Within RPBE//rev-vdW-DF2, the reaction N2H4* → 2 NH2* on Ru(0001) precovered with 1.3 dmbd per nm² (1.59 nm² cell, dmbd: 2,3-dimethylbutadiene) is found to have a transition-state energy relative to the adsorbed reactant of 0.41 eV and a reverse activation energy relative to the separately adsorbed products of 2.01 eV.
Within LAK on r2SCAN geometries, an O atom (bonded to 4 In at 2.15 to 2.19 Å) in a-InGaO (In:Ga = 3:1) (defect-free quenched configuration #6) (remark: such values missed their lab check; a learned potential made the glass) is found to have a ¹⁷O QCC (C_Q) of -2.08 MHz.
the aqueous cleavage of the Si-C bond of Si(OH)3-CH3 (a cluster model of a low-k organosilicate) by OH⁻ (6 further explicit waters, etchant at 1 mol/L, associative path) was studied in ωB97M-V/SMD//B3LYP-D4 (remark: this method missed its lab check), where its ΔG(separated reactants → reactant complex) at 25 °C equals -12.5 kJ mol⁻¹, its ΔG at 25 °C from the separated reactants to the first transition state (Si–O bond formation with hydrogen transfer) equals 53.3 kJ mol⁻¹, its ΔG(separated reactants → intermediate adduct) at 25 °C equals 32.6 kJ mol⁻¹, its Gibbs free energy of TS2 (Si–C bond cleavage with H transfer) relative to the separated reactants at 25 °C equals 125.1 kJ mol⁻¹ and its ΔG of the product complex vs. separated reactants (25 °C) equals -103.2 kJ mol⁻¹.
substitutionally Te-doped InAlP₂ (P-4m2, 3.12% of P sites, 6.8×10²⁰ cm⁻³) (periodically doped ordered alloy, neutral impurities, r2SCAN cell parameters from before doping, excluding SOC) was studied in LAK on r2SCAN geometries (remark: not checked against measurements), where its energy of the conduction-band valley on the Γ→Z line at 0.21 of its length relative to the CB minimum, undoped host equals 0.137 eV, its change in the conduction valley energy at 0.21 of the Γ→Z path relative to the band edge due to doping equals 0.017 eV, its E_C,R − E_CBM (undoped host) equals 0.323 eV and its change on doping in the energy of the conduction valley at R relative to the band edge equals 0.019 eV.
The band of the Ru-C stretch of CH bonded to two C and Ru (one mode per cell) at the reacting site before the step O-Ru(C5H5)* + HCOOH → O-Ru(O2CH)* + CpH (earlier: RuCp2 binds at O-H and loses Cp as CpH) on α-cristobalite SiO₂(101) with a single-silanol density of 4.9 nm⁻² (computational cell 1.6 nm² in area) was studied in DFT (PBEsol) (remark: not checked against measurements; less sure, as it couples to atoms that were held; rough, from few k-points), where its I_IR per cell (in-plane, x + y) equals 2.8 km/mol.
A Cl atom (bonded to Ta; Cl-Ta 2.30 Å) of intact adsorbed TaCl5 on bare (0001) β-Si₃N₄ (coverage 0.67 × 10¹⁴ cm⁻²) was studied in r2SCAN ΔSCF on r2SCAN+rVV10 geometries (remark: not checked against measurements; the surface is metastable, as it has a lower form; partly dissociated, with a bond stretched by over 18%; less sure, as electrons probably drifted into a level that the hole pulls down), where its ΔBE Cl 2p3/2 vs. gaseous TaCl₅ reference averaged over 5 Cl atoms bonded to Ta equals -0.91 eV and its CLS_FS of Cl 2p3/2 with respect to Cl bonded to Ta in gaseous TaCl₅, a mean over 5 such atoms equals -1.45 eV.
The O atom (of those within 4 Å) whose 1s level changes most at interstitial H (charge -1) in a-InGaO (In:Ga = 1:2) was studied in HSE06 on r2SCAN geometries (remark: such values missed their lab check; a learned potential made the glass; some sites include a lasting rearrangement of the glass; most sites probably have a lower form), where its mean magnitude of the ¹⁷O quadrupolar coupling constant C_Q over the 4 sites coordinated by 2 In and 2 Ga equals 2.65 MHz and its mean magnitude of the ¹⁷O quadrupolar coupling constant C_Q over the 13 sites coordinated by 1 In and 2 Ga equals 5.08 MHz.
S diffusion in bulk Ir was studied in r2SCAN+rVV10 (remark: the same calculation in r2SCAN missed its lab check), where its activation energy for migration of the S–vacancy pair on Ir sites equals 2.03 eV.